Simulation summary

Within r2SCAN meta-GGA, Zr2Sb (Pnma, #62) is found to have an average volume per atom of 22.8 A^3/atom. Sc5NbZn4 (P4/mmm, #123) was studied in r2SCAN meta-GGA, where its average volume per atom equals 18.9 A^3/atom.